DFT results

Task: estimate the r²SCAN result for cubic Cs2AgBiBr6 (cesium silver bismuth bromide) (Fm-3m) ((001)-plane biaxial strain: +1.5%).
Answer: atomic volume 37.1 Å³/atom